Calculated properties

- gaseous SnBr, name: tin monobromide: G0W0@ωB97X-D3(BJ)//ωB97X-D3(BJ) (remark: not checked against measurements) ionization energy of occupied level 1, counted from the highest, degenerate levels grouped 7.1 eV, ionization energy of occupied level 2, counted from the highest, degenerate levels grouped 10.4 eV, ionization energy of occupied level 3, counted from the highest, degenerate levels grouped 10.7 eV, ionization energy of occupied level 4, counted from the highest, degenerate levels grouped 10.8 eV, ionization energy of occupied level 5, counted from the highest, degenerate levels grouped 14.4 eV, ionization energy of occupied level 6, counted from the highest, degenerate levels grouped 15.1 eV